With r2SCAN ΔSCF on r2SCAN+rVV10 geometries, we obtain for a surface O atom (bonded to H and Si, and to Mg of the adsorbate; 0.1 Å above the adsorbate-free surface's top heavy atom) beside intact adsorbed Mg(EtCp)2 on α-cristobalite SiO2(101) surface with 4.9 single silanol groups per nm² (coverage 0.61 per nm²) (remark: its lab check passed, but had no case like this) an O 1s core-electron binding energy (CEBE) from the adsorbate-free substrate's vacuum level on a scale anchored to one measured line of 538.67 eV, a XPS chemical shift of O 1s from the substrate component of 0.70 eV, an initial-state O 1s chemical shift referenced to the substrate signal of 0.56 eV and a final-state relaxation term in BE(O 1s) − BE(substrate O 1s) of 0.14 eV.